Calculated properties

Task: estimate the PBEsol result for tetragonal Fe2PtNi5 in P4/mmm, tetragonal.
Answer: density of states within about 0.2 eV of the Fermi level 0.806 states/eV per atom, spin polarisation near the Fermi level -60.15 % and largest spin moment on one atom 2.917 μB

Task: estimate the PW91 result for Zr2GeSiO8 in I-4 (+2.4% uniaxial strain along [110]).
Answer: energy relative to the unstrained cell 4.951 meV/atom and uniaxial stress, positive in tension 6.272 GPa